Na2ZnGeS4 (I-4, tetragonal) was studied in r²SCAN, of the electrons alone, at long wavelengths, where its refraction index equals 2.079 and its birefringence equals 0.001.
Within r²SCAN, of the electrons alone, lithium cyanide (Pnma, orthorhombic) is found to have a refraction index of 1.394 and a birefringence of 0.053.